DFT results

## Sr5Zn3 (P4/mmm)
r2SCAN results
density of states at the Fermi energy: 0.64 per eV per atom

## NiPd<sub>2</sub> (#71)
r2SCAN results
density of states at the Fermi energy: 0.79 per eV per atom

## Sr2Ga (C2/m)
r2SCAN results
density of states at the Fermi energy: 0.53 per eV per atom

## Al<sub>2</sub>Ca<sub>8</sub>Zn (#12)
r2SCAN results
density of states at the Fermi energy: 0.27 per eV per atom

## BaGa<sub>2</sub>Sr<sub>2</sub> (#36)
r2SCAN+rVV10 results
density of states at the Fermi energy: 0.55 per eV per atom

## FeIn<sub>2</sub>NiRh<sub>4</sub> (#123)
r2SCAN results
density of states at the Fermi energy: 0.25 per eV per atom

## AgCa<sub>2</sub>Sr (#123)
r2SCAN results
density of states at the Fermi energy: 0.49 per eV per atom

## Ca<sub>2</sub>GeSr (#63)
r2SCAN results
density of states at the Fermi energy: 0.21 per eV per atom

## strontium monofluoride (#129)
r2SCAN+rVV10 results
density of states at the Fermi energy: 0.21 per eV per atom